According to LDA, Cu₂SiO₄ [I4₁/amd] ((001) biaxial strain, ε = +0.8%) has a magnetic moment per atom of 0.00 μB/atom. At the r2SCAN level, H₂MnFeO₄ [Pmc2₁] shows an atomic volume of 8.4 Å^3/atom. At the PBE level, HgGa [P2₁3] (uniaxial [001] strain of -2%) shows an atomic volume of 23.3 Å^3/atom. According to AM05, ordered HgBeS₁.₅Se₀.₅ [P3m1] has an atomic volume of 20.3 Å^3/atom. At the LDA level, Ag₄NCl [P6̄m2] shows a DOS near EF (about ±0.2 eV) of 0.237 states/eV per atom. At the PBEsol level, ordered PbZr₀.₅Ti₀.₅O₃ [P4/mmm] shows an atomic volume of 13.1 Å^3/atom. At the PET-MAD-S 1.6 (machine-learned potential) level, Al₃InSc₂N₆ [Amm2] shows a bulk modulus B0 of 215 GPa. According to r2SCAN, tungstia (WO₃) [P4̄2₁m] has a lattice constant a of 7.593 Å, a cell length c of 3.891 Å, a mass density of 6.864 g cm⁻³, an average nearest-neighbor distance ⟨dNN⟩ of 1.798 Å and a minimum distance from W to any other atom of 1.777 Å. Measurements on WO3 (P21/c) find a density of 7.16 g/cm³.